Computed values

- NbPd9In2 [P4/mmm]: r²SCAN resistivity times mean free path along worst axis 50.2 ×10⁻¹⁶ Ω m²
- Mn1 Nb5 W4 [#123]: r²SCAN nearest neighbours (Nb–Mn) 2.75 Å, nearest neighbours (Nb–W) 2.77 Å
- MnAl2Se3S [P1]: r²SCAN elastic constant (C24) 2.4 GPa, elastic constant (C25) 0.2 GPa, elastic constant (C26) -0.2 GPa, elastic constant (C34) 2.5 GPa, elastic constant (C35) -2.5 GPa, elastic constant (C36) 0.5 GPa
- Mn1 O12 P4 [#4]: r2SCAN+U gap slope with pressure 97.3 meV/GPa, calculated gap slope with log volume -2.57 eV, log moment slope with log volume 0.09, hydrostatic bulk modulus 26.4 GPa